Simulation summary

Compound, System, Theory, Remark, "ε_∞,⊥", Optical dielectric constant along the c-axis
Ca-Hf co-doped wurtzite AlN with 16.7% Ca and 16.7% Hf on the cation sites, "(0001) film, ε_xx = ε_yy = -1%, single SQS cell (Al32Ca8Hf8N48)", DFT (r2SCAN), the same calculation in r2SCAN+rVV10 missed its lab check, 4.92, 5.08
Sb-substituted wurtzite AlN (33.3% cation-site substitution), "no applied stress, one SQS realization with cell contents Al32Sb16N48", DFT (PBEsol), "the same calculation in r2SCAN+rVV10 missed its lab check; the gap is narrow, which makes responses unsure", 11.64, 9.99
Be-Ti co-doped wurtzite GaN with 12.5% Be and 12.5% Ti on the cation sites, "no applied stress, one SQS realization with cell contents Ga36Be6Ti6N48", DFT-LDA, the same calculation in r2SCAN+rVV10 missed its lab check, 6.21, 6.54
"Mg,O-codoped wurtzite AlN with 2.08% of the cation sites occupied by Mg and 2.08% of the anion sites by O", "no applied stress, one SQS realization with cell contents Al47MgN47O", r2SCAN+rVV10, this method missed its lab check, 4.16, 4.35